Simulation summary

Q: What does PET-OMAD-S (machine-learned potential) give for Hf<sub>4</sub>Ti<sub>4</sub>BiAsSb<sub>2</sub> in Amm2 (remark: doubtful: the cell and its end members may not have kept one structure)?
A: The energy relative to the composition-weighted average of Hf<sub>2</sub>Ti<sub>2</sub>BiSb and Hf<sub>2</sub>Ti<sub>2</sub>AsSb in their I4mm forms is 26.73 meV per atom.